First-principles data

According to rev-vdW-DF2, the band of the antisymmetric N-H stretch of hydrogen-bonded NH2 bonded to Si (6 modes per cell) at the reacting site before the step N-H* + HfCl4 → N-HfCl3* + HCl on β-Si<sub>3</sub>N<sub>4</sub>(10-10) with 4.5 NH<sub>2</sub>/nm² and 4.5 NH/nm² (1.3 nm² cell) (remark: not checked against measurements) has a per-cell infrared absorption intensity for light polarized normal to the surface of 0.3 km/mol. At the rev-vdW-DF2 level, the band of the antisymmetric C-H stretch of CH3 bonded to C (2 modes per cell) at the reacting site after the step O-H* + (O)2Hf(NEtMe)2* → (O)3Hf(NEtMe)* + HNEtMe (earlier: Hf(NEtMe)4 binds at O-H and loses NEtMe as HNEtMe, then the grafted group loses NEtMe as HNEtMe to another O-H) on amorphous SiO2 with 4.1 OH per nm² (1.5 nm² cell) (remark: not checked against measurements; one small patch, and a learned potential made the glass; the product may have lower forms) shows a per-cell infrared absorption intensity for light polarized normal to the surface of 20 km/mol. At the rev-vdW-DF2 level, the band of the scissor of CH2 bonded to C and Ir (2 modes per cell) at the reacting site after the step ZnEt* → Zn* + Et* (earlier: ZnEt2 dissociates at its bond to Et) on bare Ir(111) surface (1.0 nm² cell) (remark: not checked against measurements; the product may have lower forms) shows a per-cell infrared absorption intensity for light polarized normal to the surface of 1.9 km/mol. According to PBEsol, the band of the bend of SiH bonded to Ge and two Si (2 modes per cell) at the reacting site after the step GeH4(g) → GeH3* + H* (at two bonded surface atoms (bare Ge and bare Ge)) on otherwise H-terminated Si(110) (1.3 nm² cell) (remark: not checked against measurements; the product may have lower forms) has a per-cell infrared absorption intensity for light polarized normal to the surface of 1.1 km/mol. At the rev-vdW-DF2 level, the band of the symmetric Si-Cl stretch of Cl bonded to Si (the 2nd highest in wavenumber of 3 such; one mode per cell) at the reacting site before the step O-Si(SiCl3)Cl2* + H2O → O-Si(SiCl3)Cl(OH)* + HCl (earlier: Si2Cl6 binds at O-H and loses Cl as HCl; SiCl3 = trichlorosilyl) on amorphous InGaZnO4 with 6.9 OH per nm² (1.2 nm² cell) (remark: not checked against measurements; one small patch, and a learned potential made the glass) shows a per-cell infrared absorption intensity for light polarized normal to the surface of 19 km/mol. At the r2SCAN+rVV10 level, the band of the Ru-C stretch of CH bonded to two C and Ru (mixed with the antisymmetric Hf-O stretch of O bonded to three Hf and Ru; symmetric Hf-O stretch of O bonded to two Hf and Ru; one mode per cell) at the reacting site after the step O-H* + RuCp2 → O-Ru(C5H5)* + CpH on hydroxylated monoclinic HfO2(-111), with 2.3 terminal OH and 2.3 bridging OH per nm² (1.3 nm² cell) (remark: not checked against measurements; the product may have lower forms; less sure, as it couples to atoms that were held) shows a per-cell infrared absorption intensity for light polarized normal to the surface of 0.1 km/mol. At the PBEsol level, the band of the bend of OH bonded to two In (one mode per cell) at the reacting site before the step O-H* + HfCl4 → O-HfCl3* + HCl on hydroxylated cubic bixbyite In<sub>2</sub>O<sub>3</sub>(111) at a bridging OH coverage of 3.4 per nm² (1.8 nm² cell) (remark: not checked against measurements) shows a per-cell infrared absorption intensity for light polarized normal to the surface of 0.2 km/mol. According to r2SCAN+rVV10, the band of the antisymmetric Si-H stretch of SiH2 bonded to Ge and Si (one mode per cell) at the reacting site after the step Si2H6(g) → Si2H5* + H* (at neighbouring atoms of two dimers in one row (bare Ge and bare Ge)) on bare germanium (001) surface with a 2×1 reconstruction (2.6 nm² cell) (remark: not checked against measurements; the product may have lower forms) has a per-cell infrared absorption intensity for light polarized normal to the surface of 0.1 km/mol. At the PBEsol level, the band of the in-plane vibration of H bonded to three Ru (the lower in wavenumber of 2 such; one mode per cell) at the reacting site after the step aniline → NHPh* + H* (aniline dissociates at a bond to H) on bare Ru(0001) surface (1.0 nm² cell) (remark: not checked against measurements; the product may have lower forms) shows a per-cell infrared absorption intensity for light polarized normal to the surface of 0.1 km/mol. According to PBEsol, the band of the Mo-O stretch of O bonded to C and three Mo (mixed with the skeletal bend at Mo bonded to 10 Mo and O; the lower in wavenumber of 2 such; one mode per cell) at the reacting site before the step OMe* + H* → MeOH (earlier: MeOH dissociates at a bond to H) on bare Mo(110) surface (1.1 nm² cell) (remark: not checked against measurements) has a per-cell infrared absorption intensity for light polarized normal to the surface of 0.1 km/mol. According to PBEsol, the band of the Hf-O stretch of O bonded to Hf and Zr (one mode per cell) at the reacting site before the step O-H* + O-HfCl3* → (O)2HfCl2* + HCl (earlier: HfCl4 binds at O-H and loses Cl as HCl) on hydroxylated monoclinic ZrO2(-111), with 4.5 bridging OH per nm² (1.3 nm² cell) (remark: not checked against measurements) has a per-cell infrared absorption intensity for light polarized normal to the surface of 58 km/mol. According to rev-vdW-DF2, the band of the antisymmetric N-C stretch of CH3 bonded to N (mixed with the rock of CH3 bonded to N; 3 modes per cell) at the reacting site after the step C-H* + Hf(NMe2)4 → C-Hf(NMe2)3* + HNMe2 on hydrogen-terminated diamond (111) surface with one H on each surface C (0.9 nm² cell) (remark: not checked against measurements; the product may have lower forms) has a per-cell infrared absorption intensity for light polarized normal to the surface of 1.4 km/mol.